Simulation summary

triclinic C12H8AgF3N2O4S [No. 2] was studied in r2SCAN+rVV10, where its mean net atomic charge of F from Bader analysis equals -0.68 e. Within r2SCAN+rVV10 shifted to the HSE06 gap, Cu2TcI6 [R-3] is found to have a computed E_onset − E_g of 0.10 eV, a direct absorption edge (α = 10 μm⁻¹) of 1.42 eV, an α at 589 nm (direct transitions only) of 24 per μm and a theoretical maximum power conversion efficiency of a 0.5 μm thick solar cell from direct absorption of 29.8 %. hexagonal TaIrGa [No. 187] was studied in r²SCAN, where its electronic DOS at the Fermi energy equals 0.35 per eV per atom. monoclinic AgGaOS [No. 14] was studied in r2SCAN+SOC, where its valence-band spin splitting Δ_v equals 0.00 meV, its valence-band spin-splitting coefficient α equals 0.00 eV Å, its conduction-band spin splitting equals 0.00 meV and its conduction-band spin-splitting constant α equals 0.00 eV Å. Within r²SCAN, tetragonal SrAg9Zn2 [No. 141] is found to have an atomic volume of 19.0 A^3/atom. tetragonal GdPt2InSi [No. 129] was studied in r²SCAN, where its worst-axis resistivity scaling figure of merit ρ_0 × λ equals 19.1 ×10⁻¹⁶ Ω m². Within r2SCAN shifted to the HSE06 gap, monoclinic Li3Mg2PaSe6 [No. 12] is found to have a RI (λ = 589 nm, ⊥ ab plane) of 2.57, a refractive index n along [010] at λ = 589 nm of 2.66 and an index of refraction for a-polarized light (589 nm) of 2.66. Within r2SCAN+U shifted to the HSE06 gap, orthorhombic V2O(PO4)2 [No. 62] is found to have a computed E_onset − E_g of 0.00 eV, a direct absorption edge (α = 10 μm⁻¹) of 2.60 eV, an α at 589 nm (direct transitions only) of 0.00 per μm and a theoretical maximum power conversion efficiency of a 0.5 μm thick solar cell from direct absorption of 10.8 %.